Formula, System, Method, Remark, ¹¹⁵In quadrupole coupling C_Q (eQV_zz/h) [MHz], Asymmetry parameter η of the electric field gradient tensor
a-InGaZnO4 at a low density of 5.53 g/cm³, "In atom (bonded to 5 O; 3.89 Å from the defect) at an O vacancy (charge 0; the missing O was bonded to 1 In, 1 Ga and 1 Zn; nearest metals Ga at 1.5 Å, Zn at 1.7 Å, In at 2.1 Å, Ga at 2.8 Å and Ga at 3.3 Å)", r²SCAN, "such values missed their lab check, which had only other elements; a learned potential made the glass", 216, 0.85